DFT results

According to PBEsol, PtPdSe4 (No. 14) ((010) plane strained biaxially by -3%) has a strain energy per atom of 14.38 meV per atom and a mean in-plane stress σ∥ (positive = tensile) of -3.618 GPa.

At the PBE+D3(BJ) level, K2MgH4 (I4/mmm) (+1.2% biaxial strain in the (001) plane) shows a strain energy per atom of 0.784 meV per atom and a mean in-plane stress σ∥ (positive = tensile) of 0.666 GPa.

According to PET-OMat-S (machine-learned potential), Pb6OTe5 (No. 12) ((001) biaxial strain, ε∥ = +2.4%, ε⊥ = 0) has a strain energy per atom of 5.233 meV per atom and a mean in-plane stress σ∥ (positive = tensile) of 0.958 GPa.

According to MACE-MPA-0 (machine-learned potential), Li2NbBiO6 (No. 146) ((0001) biaxial strain, ε∥ = +3.6%, ε⊥ = 0) has a strain energy per atom of 15.18 meV per atom and a mean in-plane stress σ∥ (positive = tensile) of 5.008 GPa.

According to PBEsol, GeO2 (No. 15) ((001) plane strained biaxially by -0.5%) has a strain energy per atom of 0.368 meV per atom and a mean in-plane stress σ∥ (positive = tensile) of -0.353 GPa.

According to PBEsol, NaBiTe2 (No. 141) (+2.25% shear deformation between [110] and [001]) (remark: doubtful: the cells may differ in a second way, such as a distortion that only some of them made, so their differences needn't come from the stated change) has a strain energy per atom of 0.115 meV per atom and a shear stress τ of 0.157 GPa.

At the PET-OMAD-S (machine-learned potential) level, HfZrC2 (No. 166) (+3% shear deformation between [1-100] and [0001]) shows a strain energy per atom of 6.192 meV per atom and a shear stress τ of 5.422 GPa.

At the PBE level, Ba2OI2 (Ibam) (-0.75% biaxial strain in the (001) plane) shows a strain energy per atom of 0.698 meV per atom and a mean in-plane stress σ∥ (positive = tensile) of -0.338 GPa.

At the PBEsol level, Cu2ZnSnSe4 (No. 121) ((100) plane strained biaxially by +1%) shows a strain energy per atom of 0.892 meV per atom and a mean in-plane stress σ∥ (positive = tensile) of 0.669 GPa.

According to PBE, Cd7SSe2Te4 (No. 8) ((001) plane strained biaxially by +0.8%) has a strain energy per atom of 0.420 meV per atom and a mean in-plane stress σ∥ (positive = tensile) of 0.327 GPa.

At the PBE level, Pb5CdTe6 (No. 12) (uniaxial strain ε = +4.5% along [010]) shows a strain energy per atom of 8.768 meV per atom and a σ (uniaxial, tension positive) of 1.795 GPa.

According to SevenNet-0 (machine-learned potential), rocksalt SrSe (No. 225) (+2.4% strain along the [001] axis, no transverse cell relaxation) has a strain energy per atom of 4.262 meV per atom and a σ (uniaxial, tension positive) of 1.676 GPa.

According to PET-OMat-S (machine-learned potential), MgSO4 (Cmcm) (+2.4% uniaxial strain along [010]) has a strain energy per atom of 2.384 meV per atom and a σ (uniaxial, tension positive) of 2.756 GPa.

At the Stillinger-Weber (force field) level, Zn3STe2 (No. 8) ((010) plane strained biaxially by -3%) shows a strain energy per atom of 20.66 meV per atom and a mean in-plane stress σ∥ (positive = tensile) of -4.456 GPa.

At the PBE+D3(BJ) level, Mg2SnSiO6 (No. 146) (uniaxial strain ε = +2.4% along [0001]) shows a strain energy per atom of 4.385 meV per atom and a σ (uniaxial, tension positive) of 5.696 GPa.

At the r²SCAN+D3(BJ) level, Sc3In2N5 (I4/mmm) (+1.5% biaxial strain in the (001) plane, other dimensions held) shows a strain energy per atom of 7.700 meV per atom and a mean in-plane stress σ∥ (positive = tensile) of 6.690 GPa.

At the EAM (force field) level, FePtPdNi (Pmmm) (+1.2% biaxial strain in the (010) plane) shows a strain energy per atom of 1.920 meV per atom and a mean in-plane stress σ∥ (positive = tensile) of 1.936 GPa.

At the PBE+D3(BJ) level, BiSbTe3 (R3m) (+0.75% uniaxial strain along [1-100]) shows a strain energy per atom of 0.259 meV per atom and a σ (uniaxial, tension positive) of 0.375 GPa.

According to PBEsol, ScGaAl2N4 (P-42m) (-1.6% biaxial strain in the (001) plane) has a strain energy per atom of 4.001 meV per atom and a mean in-plane stress σ∥ (positive = tensile) of -3.455 GPa.

According to ADP (force field), ZrNb7 (No. 10) ((100) plane strained biaxially by -2.25%) has a strain energy per atom of 14.12 meV per atom and a mean in-plane stress σ∥ (positive = tensile) of -5.777 GPa.

At the PBE+D4 level, Ga4AlP2As3 (No. 160) ((0001) plane strained biaxially by -1.5%) shows a strain energy per atom of 5.292 meV per atom and a mean in-plane stress σ∥ (positive = tensile) of -2.743 GPa.

According to SevenNet-l3i5 (machine-learned potential), SrMn2As2 (No. 164) ((0001) biaxial strain, ε∥ = +1.6%, ε⊥ = 0) has a strain energy per atom of 3.612 meV per atom and a mean in-plane stress σ∥ (positive = tensile) of 1.622 GPa.

According to Stillinger-Weber (force field), 4H-ZnS ((0001) plane strained biaxially by +3.6%) has a strain energy per atom of 15.65 meV per atom and a mean in-plane stress σ∥ (positive = tensile) of 3.878 GPa.

At the PET-OMat-S (machine-learned potential) level, Mo2Pt4NiSi5 (Pm) (-2% uniaxial strain along [001]) shows a strain energy per atom of 3.255 meV per atom and a σ (uniaxial, tension positive) of -3.512 GPa.

At the PET-OMat-S (machine-learned potential) level, Ta6CN2 (C2/m) (+2.4% biaxial strain in the (001) plane) shows a strain energy per atom of 11.03 meV per atom and a mean in-plane stress σ∥ (positive = tensile) of 4.992 GPa.

According to SevenNet-l3i5 (machine-learned potential), PtPd2NiSi4 (No. 6) ((001) plane strained biaxially by -1.5%) has a strain energy per atom of 3.197 meV per atom and a mean in-plane stress σ∥ (positive = tensile) of -2.359 GPa.

At the PBEsol level, Ga2InAsSb2 (I-4m2) (+4.5% shear strain between [001] and [110]) (remark: doubtful) shows a strain energy per atom of 3.319 meV per atom.

At the SevenNet-0 (machine-learned potential) level, Pr2O3 (No. 164) (+1% strain along the [0001] axis, no transverse cell relaxation) shows a strain energy per atom of 0.690 meV per atom and a σ (uniaxial, tension positive) of 1.321 GPa.

At the GFN1-xTB (tight binding) level, Ga5As4Sb (No. 160) (uniaxial strain ε = -2.4% along [0001]) shows a strain energy per atom of 4.239 meV per atom and a σ (uniaxial, tension positive) of -2.245 GPa.

According to PET-OMat-S (machine-learned potential), rutile TiO2 (No. 136) (uniaxial strain ε = +2% along [100]) has a strain energy per atom of 2.073 meV per atom and a σ (uniaxial, tension positive) of 3.282 GPa.

According to PET-MAD-S 1.6 (machine-learned potential), HgZn7Se4S4 (No. 6) ((001) plane strained biaxially by -1%) has a strain energy per atom of 1.761 meV per atom and a mean in-plane stress σ∥ (positive = tensile) of -1.302 GPa.

At the PBEsol level, InGa2AlP4 (No. 38) ((100) plane strained biaxially by -3%) shows a strain energy per atom of 20.54 meV per atom and a mean in-plane stress σ∥ (positive = tensile) of -5.110 GPa.